DFT results

* hydroxyl-covered (0001) face of alpha-Al₂O₃ with 15.3 bridged OH groups/nm², band of the O-H stretch of weakly hydrogen-bonded OH bonded to two Al (2 modes per cell) at the reacting site after the step O-H* + HfCl4 → O-HfCl3* + HCl, slab model with a cell area of 1.4 nm²: r2SCAN+rVV10 (remark: such values missed their lab check in r2SCAN+rVV10; the product may have lower forms; rough for a hydrogen-bonded group) fundamental frequency in the Morse oscillator model 3529 cm-1
* hydroxylated monoclinic HfO2(-111), with 2.3 terminal OH and 2.3 bridging OH per nm², band of the O-H stretch of hydrogen-bonded OH bonded to Hf and In (one mode per cell) at the reacting site after the step O-H* + InMe3 → O-InMe2* + CH4, 1.3 nm² cell: r2SCAN+rVV10 (remark: such values missed their lab check in r2SCAN+rVV10; noisy force constants; the product may have lower forms; rough for a hydrogen-bonded group) fundamental frequency in the Morse oscillator model 3537 cm-1
* GaN(101̄0) slab with a single H adsorbed on every top-layer N and a single NH₂ on every top-layer Ga, band of the N-H stretch of hydrogen-bonded NH2 bonded to Ga (one mode per cell) at the reacting site after the step N-H* + HfCl4 → N-HfCl3* + HCl, slab model with a cell area of 1.0 nm²: r2SCAN+rVV10 (remark: the product may have lower forms; rough for a hydrogen-bonded group) fundamental frequency in the Morse oscillator model 3093 cm-1
* amorphous InGaZnO₄ surface carrying 6.9 × 10¹⁴ OH/cm², band of the O-H stretch of weakly hydrogen-bonded OH bonded to Ga (one mode per cell) at the reacting site before the step O-H* + Si2Cl6 → O-Si(SiCl3)Cl2* + HCl (SiCl3 = trichlorosilyl), slab model with a cell area of 1.2 nm²: r2SCAN+rVV10 (remark: such values missed their lab check in r2SCAN+rVV10; one small patch, and a learned potential made the glass; rough for a hydrogen-bonded group) fundamental frequency in the Morse oscillator model 3491 cm-1
* β-Si₃N₄(0001) covered with NH₂ (6.0 nm⁻²) and NH (6.0 nm⁻²), band of the N-H stretch of hydrogen-bonded NH bonded to two Si (one mode per cell) at the reacting site after the step N-H* + Si(nPr)(OMe)3 → N-Si(nPr)(OMe)2* + MeOH, slab model with a cell area of 1.5 nm²: r2SCAN+rVV10 (remark: such values missed their lab check in r2SCAN+rVV10; the product may have lower forms; rough for a hydrogen-bonded group) fundamental frequency in the Morse oscillator model 3090 cm-1
* α-quartz SiO₂(0001) surface with 9.7 geminal silanols/nm², band of the O-H stretch of hydrogen-bonded OH bonded to Si (the lower in wavenumber of 2 such; one mode per cell) at the reacting site after the step O-H* + SiMe3(NMe2) → O-SiMe3* + HNMe2, slab model with a cell area of 1.4 nm²: r2SCAN+rVV10 (remark: such values missed their lab check in r2SCAN+rVV10; the product may have lower forms; rough for a hydrogen-bonded group) fundamental frequency in the Morse oscillator model 3072 cm-1
* GaAs(110) slab with a single H adsorbed on every top-layer As and a single OH on every top-layer Ga, band of the O-H stretch of hydrogen-bonded OH bonded to Ga (one mode per cell) at the reacting site after the step O-H* + MoO2Cl2 → O-MoO2Cl* + HCl, slab model with a cell area of 1.4 nm²: r2SCAN+rVV10 (remark: the product may have lower forms; rough for a hydrogen-bonded group) fundamental frequency in the Morse oscillator model 3423 cm-1